CdCr2GeO6 (space group R3, no. 146) / PBEsol+DMFT / largest persistent d-electron local moment in the paramagnet: 2.928 Bohr magnetons / instantaneous d-shell moment (maximum over sites): 3.059 Bohr magnetons
W2TiSiC4 (space group P3m1) / PBEsol+DMFT / largest persistent d-electron local moment in the paramagnet: 0.038 Bohr magnetons / instantaneous d-shell moment (maximum over sites): 1.477 Bohr magnetons / ratio of the quasiparticle effective mass to the band mass: 1.017
Cd4Cu2S5O (space group C2/m, no. 12), at 2.5 GPa / PBEsol+DMFT / largest persistent d-electron local moment in the paramagnet: 0.025 Bohr magnetons / instantaneous d-shell moment (maximum over sites): 0.547 Bohr magnetons / ratio of the quasiparticle effective mass to the band mass: 1.031
Ni5CuP (space group P4/mmm) / PBEsol+DMFT / largest persistent d-electron local moment in the paramagnet: 0.271 Bohr magnetons / instantaneous d-shell moment (maximum over sites): 1.010 Bohr magnetons / ratio of the quasiparticle effective mass to the band mass: 1.554
MnNiGe (space group P63/mmc) / PBEsol+DMFT / largest persistent d-electron local moment in the paramagnet: 2.783 Bohr magnetons / instantaneous d-shell moment (maximum over sites): 3.132 Bohr magnetons
Ta2MoPt (space group P4/mmm) / PBEsol+DMFT / largest persistent d-electron local moment in the paramagnet: 0.044 Bohr magnetons / instantaneous d-shell moment (maximum over sites): 1.666 Bohr magnetons / ratio of the quasiparticle effective mass to the band mass: 1.011
fct CoPt, +4.5% biaxial strain in the (001) plane / PBEsol+DMFT / largest persistent d-electron local moment in the paramagnet: 1.527 Bohr magnetons / instantaneous d-shell moment (maximum over sites): 1.889 Bohr magnetons / ratio of the quasiparticle effective mass to the band mass: 3.826
CoRhPt4 (space group Cmmm) / PBEsol+DMFT / largest persistent d-electron local moment in the paramagnet: 1.611 Bohr magnetons / instantaneous d-shell moment (maximum over sites): 1.936 Bohr magnetons / ratio of the quasiparticle effective mass to the band mass: 2.310
Ir2VAl (space group Fm-3m) / PBEsol+DMFT / largest persistent d-electron local moment in the paramagnet: 1.292 Bohr magnetons / instantaneous d-shell moment (maximum over sites): 2.129 Bohr magnetons / ratio of the quasiparticle effective mass to the band mass: 1.701
γ-MoC (space group P-6m2), -2% uniaxial strain along [1-100] / PBEsol+DMFT / largest persistent d-electron local moment in the paramagnet: 0.060 Bohr magnetons / instantaneous d-shell moment (maximum over sites): 1.702 Bohr magnetons / ratio of the quasiparticle effective mass to the band mass: 1.061
Cd6Ni2Pt (space group P-3m1, no. 164) / PBEsol+DMFT / largest persistent d-electron local moment in the paramagnet: 0.094 Bohr magnetons / instantaneous d-shell moment (maximum over sites): 0.885 Bohr magnetons / ratio of the quasiparticle effective mass to the band mass: 1.262
Ti2ZrCo3 (space group P4/mmm, no. 123) / PBEsol+DMFT / largest persistent d-electron local moment in the paramagnet: 0.249 Bohr magnetons / instantaneous d-shell moment (maximum over sites): 1.614 Bohr magnetons / ratio of the quasiparticle effective mass to the band mass: 1.376
Pt5Ni4Ag (space group P4/mmm, no. 123) / PBEsol+DMFT / largest persistent d-electron local moment in the paramagnet: 0.345 Bohr magnetons / instantaneous d-shell moment (maximum over sites): 1.067 Bohr magnetons / ratio of the quasiparticle effective mass to the band mass: 1.560
Co3Ni4 (space group C2/m, no. 12) / PBEsol+DMFT / largest persistent d-electron local moment in the paramagnet: 1.182 Bohr magnetons / instantaneous d-shell moment (maximum over sites): 1.723 Bohr magnetons / ratio of the quasiparticle effective mass to the band mass: 2.758
Co4NiCu5 (space group P3m1, no. 156) / PBEsol+DMFT / largest persistent d-electron local moment in the paramagnet: 0.963 Bohr magnetons / instantaneous d-shell moment (maximum over sites): 1.648 Bohr magnetons / ratio of the quasiparticle effective mass to the band mass: 2.360
Pr2MnIr2 (space group C2/m, no. 12) / PBEsol+DMFT / largest persistent d-electron local moment in the paramagnet: 3.504 Bohr magnetons / instantaneous d-shell moment (maximum over sites): 3.672 Bohr magnetons